| compound | case | theory | remark | stable charge with the Fermi level at the VBM of In0.5Ga0.5As [e] | stable charge with the Fermi level at the CBM of In0.5Ga0.5As [e] |
|---|---|---|---|---|---|
| an O vacancy with added Cl near the interface of Al2O3 on As-terminated In0.5Ga0.5As(001) | 1.0 Å into the amorphous Al2O3 from interface 1, the upper As-terminated (001) face of In0.5Ga0.5As against Al2O3 | HISS | one site in one model; shallow levels aren't counted; the defect moves or rebonds away from this site; includes a wider rearrangement of the stack | 1 | -1 |